First-principles data

When Ti2Ni-type Mg2Pd (r2SCAN structure) is calculated with LAK + Boltzmann transport with a constant mean free path (remark: the same calculation in r2SCAN missed its lab check), the ordinary weak-field Hall coefficient at 295 K (negative if electron-like) is 0.951 ×10⁻¹⁰ m³/C.
We ran r²SCAN + Boltzmann transport with a constant relaxation time on La3Rh4Ge4 [Immm, #71] (r2SCAN structure, axes a < b < c) (remark: this method missed its lab check on Hall coefficients for a constant mean free path; so anisotropic that a polycrystal's value can lie far from the mean) and found that its ordinary weak-field Hall coefficient at 295 K (negative if electron-like) (field along a) is 11.8 ×10⁻¹⁰ m³/C, its ordinary weak-field Hall coefficient at 295 K (negative if electron-like) (field along b) is 0.471 ×10⁻¹⁰ m³/C, its ordinary weak-field Hall coefficient at 295 K (negative if electron-like) (field along c) is -3.74 ×10⁻¹⁰ m³/C and its ordinary weak-field Hall coefficient at 295 K (negative if electron-like) (averaged over directions) is 2.86 ×10⁻¹⁰ m³/C.
We ran LAK + Boltzmann transport with a constant mean free path on CaCu9Cd2 [P4/mbm, #127] (r2SCAN structure) (remark: the same calculation in r2SCAN missed its lab check) and found that its ordinary weak-field Hall coefficient at 295 K (negative if electron-like) (field along a) is -0.994 ×10⁻¹⁰ m³/C, its ordinary weak-field Hall coefficient at 295 K (negative if electron-like) (field along c) is -2.44 ×10⁻¹⁰ m³/C and its ordinary weak-field Hall coefficient at 295 K (negative if electron-like) (averaged over directions) is -1.47 ×10⁻¹⁰ m³/C.